Simulation summary

We ran r²SCAN+rVV10 on the reaction H2(g) → H* + H* (dissociative adsorption) at two atoms of one trimer (bare As and bare As) on clean GaAs(111)B(2×2) slab (1.66 nm² cell) and found that its length of the new H-As bond in the product (shorter of two) is 1.52 Å and its length of the new H-As bond in the product (longer of two) is 1.52 Å.